Calculated properties

| crystal | symmetry | functional | net magnetization [μB/atom] |
|---|---|---|---|
| MnCu3Ge2 (manganese copper germanide) | P-3m1 | r2SCAN+rVV10 | 0.00 |
| potassium perchlorate (KClO4) | I4_1/amd | DFT-PBE | 0.00 |